Simulation summary

| compound | space group | system | method | remark | result |
|---|---|---|---|---|---|
| Bi2GeTeY4 | P2/m | Sb_Te center, 1-in-4 replacement | DFT (PBEsol) | - | electronic density of states near the Fermi level (within about 0.4 eV) 0.252 states/eV per atom |
| InRu4Zn23 | Cmmm | - | OFR2 | - | electronic density of states near the Fermi level (within about 0.4 eV) 0.370 states/eV per atom |
| Ba6Ga5O | R-3c | neutral Vac_Ba center, 24-site supercell | DFT (r2SCAN) | doubtful: the average over energy may be far from the value at the Fermi level itself, and can even change the other way | electronic density of states near the Fermi level (within about 0.4 eV) 0.424 states/eV per atom |
| Cu2Al3 | P-3m1 | Fe substituting for Al (11-fold site), 1 in 18 | DFT (r2SCAN) | - | electronic density of states near the Fermi level (within about 0.4 eV) 0.257 states/eV per atom; degree of spin polarisation around E_F -11.84 %; total magnetization of the cell 2.321 μ_B; largest local spin magnetic moment μ_spin 2.454 μ_B |